revTPSS predicts that CSi3 in P3m1, No. 156 has a volume of 14.5 Å3/atom.